Simulation summary

- Ru(C2H5)Cp(CO)2 adsorbed on Ru(10-15) precovered with 8.9 O per nm², 1.69 nm² cell: rev-vdW-DF2 (remark: the layer rearranges into a higher form than its reference, and a lower one may exist; the layer has a lower arrangement that the search missed; the search may have missed a lower arrangement of the layer) shortest bond from adsorbate Ru to surface Ru 2.70 Å, smallest bond length between C of the adsorbate and Ru of the surface 2.04 Å, smallest bond length between O of the adsorbate and Ru of the surface 2.29 Å, longest ruthenium-carbon bond length in the adsorbate 2.35 Å, longest C–C bond in the adsorbed species 1.51 Å, longest carbon-oxygen bond length in the adsorbate 1.21 Å